First-principles data

Within BEEF-vdW, Ba3SrPt2O9 (P-3m1, No. 164) is found to have a DOS near EF (about ±0.4 eV) of 0.655 states/eV per atom.
Within HSE06, a (100) film of CaCo2Si2 (about 10 Å thick) is found to have a calculated bandgap of 0.00 eV.
Within HSE06, the (001) facet of V2Pt (Fmmm, No. 69) (11.7 Å film) is found to have a DOS near EF (about ±0.2 eV) of 0.933 states/eV per atom.
The (100) facet of Ba2Cu2Cd2S5 (C2/m, No. 12) (13.2 Å film) was studied in HSE06, where its avg. NN distance rNN equals 2.528 Å, its film thickness (nucleus to nucleus) equals 11.12 Å and its shortest nearest-neighbor distance equals 2.293 Å.
IrRh (Pmmn, No. 59) was studied in PET-MAD-S 1.6 (machine-learned potential), where its average volume per atom equals 14.0 Å^3/atom.
The (110) surface of WIr2Ga (P4/mmm) (10.0 Å film) was studied in r2SCAN (remark: doubtful), where its DOS near EF (about ±0.2 eV) equals 0.578 states/eV per atom.
BiSb3TeS5 (Pm, No. 6) was studied in MACE-MPA-0 (machine-learned potential), where its ΔHf equals -0.23 eV per atom.
Within HSE06, Mg substituting for Zn in Zn2SiO4 (I-42d) (1 in 8) is found to have a substitution energy of -2.63 eV.